{"formula": "FeCoAl2", "sg": "P4/mmm", "xc": "r2SCAN meta-GGA", "mean Bader atomic volume of iron [Å3]": 17.2, "mean Bader atomic volume of cobalt [Å3]": 18.5, "mean Bader atomic volume of aluminum [Å3]": 6.0}
{"formula": "orthorhombic CoCrFeO4", "sg": "Imma", "xc": "r2SCAN+U", "mean Bader atomic volume of cobalt [Å3]": 8.6, "mean Bader atomic volume of iron [Å3]": 9.7, "mean Bader atomic volume of chromium [Å3]": 7.5, "mean Bader atomic volume of oxygen [Å3]": 11.8}
{"formula": "hexagonal NiSbSc", "sg": "P6_3/mmc", "xc": "r2SCAN meta-GGA", "mean Bader atomic volume of scandium [Å3]": 11.5, "mean Bader atomic volume of nickel [Å3]": 16.1, "mean Bader atomic volume of antimony [Å3]": 27.9}
{"formula": "orthorhombic AgAu2PS4", "sg": "I222", "xc": "r2SCAN+rVV10", "mean Bader atomic volume of silver [Å3]": 20.0, "mean Bader atomic volume of gold [Å3]": 24.2, "mean Bader atomic volume of phosphorus [Å3]": 10.8, "mean Bader atomic volume of sulfur [Å3]": 23.1}
{"formula": "orthorhombic Ag2Cl2HgO", "sg": "Cmc2_1", "xc": "r2SCAN meta-GGA", "mean Bader atomic volume of silver [Å3]": 21.9, "mean Bader atomic volume of mercury [Å3]": 23.6, "mean Bader atomic volume of oxygen [Å3]": 13.1, "mean Bader atomic volume of chlorine [Å3]": 26.9}
{"formula": "BaSrMg10", "sg": "Pmmm", "xc": "r2SCAN meta-GGA", "mean Bader atomic volume of barium [Å3]": 32.9, "mean Bader atomic volume of strontium [Å3]": 24.5, "mean Bader atomic volume of magnesium [Å3]": 28.5}
{"formula": "SrCa3Pt", "sg": "C2", "xc": "r2SCAN meta-GGA", "mean Bader atomic volume of strontium [Å3]": 29.9, "mean Bader atomic volume of calcium [Å3]": 27.4, "mean Bader atomic volume of platinum [Å3]": 61.5}
{"formula": "cubic AuCo4Nb", "sg": "F-43m", "xc": "r2SCAN meta-GGA", "mean Bader atomic volume of niobium [Å3]": 13.4, "mean Bader atomic volume of cobalt [Å3]": 11.3, "mean Bader atomic volume of gold [Å3]": 18.6}